DFT results

Compound & Method & Remark & Formation energy w.r.t. CH4(g) + H2O(g) + H2(g) [eV] \\
\hline
CH2CCH(CH2)O adsorbed on Ir(100) & RPBE//rev-vdW-DF2 & the same calculation in rev-vdW-DF2 missed its lab check & 5.10 \\